First-principles data

a single Si adatom on Al(110) by r2SCAN+rVV10 (remark: not checked against measurements) -> E_ads (vs. isolated atom, negative = bound) -4.995 eV
lone antimony adatom on monolayer MoTe₂ by r2SCAN+rVV10 (remark: not checked against measurements) -> E_ads (vs. isolated atom, negative = bound) -0.402 eV
Ta/Ir(111) (single adatom, 3% biaxial compression) by RPBE (remark: the same calculation in r2SCAN+rVV10 missed its lab check on metal adatoms) -> E_ads (vs. isolated atom, negative = bound) -7.062 eV
single Co adatom on Cu(111) with 0.25 ML Au substituted into the top layer by r2SCAN+rVV10 (remark: this method missed its lab check on metal adatoms; the added element's arrangement is assumed) -> E_ads (vs. isolated atom, negative = bound) -3.131 eV
Rh_1 on Pt(100) by RPBE (remark: the same calculation in r2SCAN+rVV10 missed its lab check on metal adatoms; functionals disagree on its spin) -> E_ads (vs. isolated atom, negative = bound) -4.391 eV
a single Pd adatom on TiN(111), with a full layer of NH in the places of the next N by r2SCAN+rVV10 (remark: this method missed its lab check on metal adatoms; an idealized termination) -> E_ads (vs. isolated atom, negative = bound) -1.499 eV
Ge_1 on Ni(100) by r2SCAN+rVV10 (remark: not checked against measurements) -> E_ads (vs. isolated atom, negative = bound) -5.383 eV
lone ruthenium adatom on monolayer MoSe₂ by r2SCAN+rVV10 (remark: this method missed its lab check on metal adatoms) -> E_ads (vs. isolated atom, negative = bound) -2.456 eV
a single Co adatom on Ti(0001) under 1.5% of biaxial tension by RPBE (remark: the same calculation in r2SCAN+rVV10 missed its lab check on metal adatoms; the adatom is metastable, as it's lower once it enters or rearranges the surface; functionals disagree on its spin) -> E_ads (vs. isolated atom, negative = bound) -4.297 eV
lone Cl ad-atom directly on MgO(100), with no layer in between by rev-vdW-DF2 (remark: not checked against measurements) -> E_ads (vs. isolated atom, negative = bound) -1.471 eV
a single Mn adatom on monolayer MoS2 under 3% of biaxial tension by DFT (PBEsol) (remark: the same calculation in r2SCAN+rVV10 missed its lab check on metal adatoms; functionals disagree on its spin) -> E_ads (vs. isolated atom, negative = bound) -1.962 eV
Mn/Au(111) (single adatom, 3% biaxial compression) by RPBE (remark: the same calculation in r2SCAN+rVV10 missed its lab check on metal adatoms; the adatom is metastable, as it's lower once it enters or rearranges the surface) -> E_ads (vs. isolated atom, negative = bound) -2.286 eV
Al_1 on Re(0001) by RPBE (remark: the same calculation in r2SCAN+rVV10 missed its lab check on metal adatoms) -> E_ads (vs. isolated atom, negative = bound) -3.505 eV
Pb_1 on Mo(110) by r2SCAN+rVV10 (remark: this method missed its lab check on metal adatoms) -> E_ads (vs. isolated atom, negative = bound) -4.185 eV
lone Ge adatom on the H-terminated diamond(111) surface, one H per top-layer C atom by r2SCAN+rVV10 (remark: not checked against measurements) -> E_ads (vs. isolated atom, negative = bound) -0.516 eV
V monomer on W(110) by DFT (PBEsol) (remark: the same calculation in r2SCAN+rVV10 missed its lab check on metal adatoms; functionals disagree on its spin) -> E_ads (vs. isolated atom, negative = bound) -5.399 eV
Ni_1 on Pd(100) by RPBE (remark: the same calculation in r2SCAN+rVV10 missed its lab check on metal adatoms; the slab's magnetism may be an artefact) -> E_ads (vs. isolated atom, negative = bound) -3.437 eV
a single Na adatom on bare Si(100), with buckled dimers (p(2×2)) by rev-vdW-DF2 (remark: the same calculation in r2SCAN+rVV10 missed its lab check on metal adatoms; probably depends on the cell's size) -> E_ads (vs. isolated atom, negative = bound) -2.030 eV
single Y atom adsorbed on monolayer 1T-SnS₂ by HSE06+D3(BJ)//r2SCAN+rVV10 (remark: the same calculation in r2SCAN+rVV10 missed its lab check on metal adatoms; the program warned about an electronic state; may depend on the cell and k-mesh) -> E_ads (vs. isolated atom, negative = bound) -6.035 eV
Ti single adatom on one-layer WSe₂, 1.5% biaxial stretch by r2SCAN+rVV10 (remark: this method missed its lab check on metal adatoms) -> E_ads (vs. isolated atom, negative = bound) -1.601 eV